Calculations on diffusion of the pair of substitutional Cu and a vacancy on Ni sites along the Σ5 (310)[001] symmetric tilt grain boundary in CsCl-type NiAl with PBEsol (remark: not checked against measurements) yield a segregation energy from the same defect in bulk NiAl (negative if bound) of -0.48 eV.